DFT results

Formula & Space group & System & Theory & Remark & Tr(Δρ0)/(3c) (c → 0) [μΩ cm per at.%] \\
\hline
NbSi2 & P6222 & off-center N on Nb's site & PBEsol + defect scattering theory & not checked against measurements & 68.8 \\